Computed values

The N_O–V_O complex in C-type Y2O3 (charge state +1) was studied in DFT-r2SCAN (remark: such values missed their lab check, which had only other elements), where its initial-state shift in Y 3d core-electron binding energy (ΔCEBE) from its perfect-crystal value, for a single atom 1.8 Å from the defect center equals -0.17 eV, its Y 3d core-electron binding energy shift ΔCEBE referenced to defect-free bulk (initial-state model, mean of 2 atoms at a distance of 3.0 Å from the defect centre) equals -0.11 eV, its Y 3d core-electron binding energy shift ΔCEBE referenced to defect-free bulk (initial-state model, mean of 2 atoms at a distance of 3.1 Å from the defect centre) equals 0.54 eV, its initial-state Y 3d BE shift vs. pristine bulk (one atom at 3.8 Å from the defect center, lower-valued of 2 distinct environments there) equals 0.15 eV and its Y 3d BE shift vs. defect-free bulk in the initial-state approximation (single atom 3.8 Å from the defect centre, higher-valued of 2 environments at this distance) equals 0.37 eV.